Calculated properties

According to r2SCAN meta-GGA, ordered Hg0.25Zn0.75O in Pmn21, #31 (for T = 300 K) has a cutoff frequency for 50% of the phonon heat transport in 100 nm grains of 112 cm-1 and a cutoff frequency for 90% of the phonon heat transport in 100 nm grains of 184 cm-1.